Simulation summary

Calculations on the Σ29 (423)[11-2] symmetric tilt grain boundary in fcc Rh with r²SCAN + Landauer transport (remark: this method missed its lab check) yield a resistance-area product of 0.395 fΩ m², a mean electron reflectance of 47.3 % and a conductance per area from the Landauer formula of 1.196 ×10¹⁵ S/m². With PBEsol with spin–orbit coupling + Landauer transport, we obtain for the C11b WSi2(110) / about 10 Å of melt-quenched TaN / C11b WSi2(110) junction (lowest-energy of 3 small samples, layers listed bottom to top, close-packed rows parallel) (remark: the same calculation in r2SCAN missed its lab check on sharp joins of pure metals; a learned potential made the glass; sensitive to the cell, as the crystal has few channels) a resistance-area product of 17.1 fΩ m², a mean electron reflectance of 69.2 % and a conductance per area from the Landauer formula of 0.04054 ×10¹⁵ S/m². Calculations on the Σ33 (441)[1-10] symmetric tilt grain boundary in fcc Ir with PBEsol + Landauer transport (remark: the same calculation in r2SCAN missed its lab check; may include another fault beside the boundary) yield a resistance-area product of 0.634 fΩ m², a mean electron reflectance of 56.1 % and a conductance per area from the Landauer formula of 0.8852 ×10¹⁵ S/m². Calculations on the Σ7 (321)[-111] symmetric tilt grain boundary in fluorite CoSi2 with r²SCAN + Landauer transport (remark: this method missed its lab check on pure metals' clean boundaries) yield a resistance-area product of 1.97 fΩ m², a mean electron reflectance of 61.4 % and a conductance per area from the Landauer formula of 0.3111 ×10¹⁵ S/m². With PBEsol + Landauer transport, we obtain for the Σ43 (761)[-111] symmetric tilt grain boundary in bcc Nb (remark: the same calculation in r2SCAN missed its lab check) a resistance-area product of 0.446 fΩ m², a mean electron reflectance of 45.7 % and a conductance per area from the Landauer formula of 1.025 ×10¹⁵ S/m². Calculations on the hcp Ru(0001) / 7.3 C atoms per nm² / CsCl-type NiAl(110) junction (bottom-up, matched 13:7 in-plane cells, ≤ 1.1% lattice strain, aligned close-packed directions) with LAK + Landauer transport (remark: the same calculation in r2SCAN missed its lab check on sharp joins of pure metals; an idealized interface; a lower structure may exist) yield a resistance-area product of 0.961 fΩ m², a mean probability of electron backscattering into the lower Ru for incidence from that side of 66.2 %, a mean backscattering probability for electrons from the upper NiAl of 44.0 % and a conductance per area from the Landauer formula of 0.5734 ×10¹⁵ S/m². With PBEsol + Landauer transport, we obtain for the asymmetric 93° grain boundary (-1 -1 0)/(4 0 1) in C49 ZrSi2 (remark: the same calculation in r2SCAN missed its lab check on pure metals' clean boundaries) a resistance-area product of 5.29 fΩ m², a mean electron reflectance with the (-1 -1 0) grain as the incident side of 62.7 %, a mean electron reflectance with the (4 0 1) grain as the incident side of 63.3 % and a conductance per area from the Landauer formula of 0.1192 ×10¹⁵ S/m². Calculations on the rock-salt TiC(001) / bcc Mo(110) junction (stacking from bottom to top, 5:7 coincidence cell, strain ≤ 1.5%, close-packed rows rotated by 9° from one crystal to the next) with LAK + Landauer transport (remark: the same calculation in r2SCAN missed its lab check on sharp joins of pure metals; an idealized interface) yield a resistance-area product of 6.63 fΩ m², an average electron backscattering probability at the interface for incidence from the lower TiC of 61.7 %, a mean probability of electron backscattering into the upper Mo for incidence from that side of 89.9 % and a conductance per area from the Landauer formula of 0.1143 ×10¹⁵ S/m². Calculations on the Σ5 (430)/(100)[001] asymmetric tilt grain boundary in fcc Ag with PBEsol + Landauer transport (remark: the same calculation in r2SCAN missed its lab check) yield a resistance-area product of 0.225 fΩ m², a mean electron reflectance with the (430) grain as the incident side of 18.7 %, a mean electron reflectance with the (100) grain as the incident side of 14.1 % and a conductance per area from the Landauer formula of 0.7312 ×10¹⁵ S/m². With PBEsol with spin–orbit coupling + Landauer transport, we obtain for the Σ41 (540)[001] symmetric tilt grain boundary in bcc W (remark: the same calculation in r2SCAN missed its lab check) a resistance-area product of 0.943 fΩ m², a mean electron reflectance of 41.8 % and a conductance per area from the Landauer formula of 0.4431 ×10¹⁵ S/m². Calculations on the (10-17) symmetric tilt grain boundary about the [1-210] axis in hcp Ru with LAK + Landauer transport (remark: the same calculation in r2SCAN missed its lab check) yield a resistance-area product of 0.689 fΩ m², a mean electron reflectance of 54.5 % and a conductance per area from the Landauer formula of 0.7903 ×10¹⁵ S/m². Calculations on the asymmetric 48.9° grain boundary (1 -4 0)/(-10 -2 7) (Σ51) in L12 Al3Sc with PBEsol + Landauer transport (remark: the same calculation in r2SCAN missed its lab check on pure metals' clean boundaries) yield a resistance-area product of 1.99 fΩ m², a mean electron reflectance with the (1 -4 0) grain as the incident side of 53.9 %, a mean electron reflectance with the (-10 -2 7) grain as the incident side of 52.9 % and a conductance per area from the Landauer formula of 0.2685 ×10¹⁵ S/m².